DFT results

According to DFT-r2SCAN, Ga2PbO4 (Ama2, no. 40) has a CBM effective mass of 1.19 m_0.
According to DFT-r2SCAN, Sn2ZnSrO6 (P-31m, no. 162) has a CBM effective mass of 0.37 m_0.
According to r2SCAN+rVV10, orthorhombic Sr2Si has a CBM effective mass of 0.28 m_0.
At the DFT-r2SCAN level, MgBa2TeO6 (Fm-3m, no. 225) shows a CBM effective mass of 0.38 m_0.
At the DFT-r2SCAN level, CdSiN2 (I-42d, no. 122) shows a CBM effective mass of 0.33 m_0.
According to r2SCAN+rVV10, RuSc2NiTe2 (I-42d, no. 122) has a CBM effective mass of 0.91 m_0.
According to DFT-r2SCAN, Sr3PbO4 (Pm-3m) has a CBM effective mass of 0.49 m_0.
At the DFT-r2SCAN level, Cu2GaAlSe4 (I-4) shows a CBM effective mass of 0.14 m_0.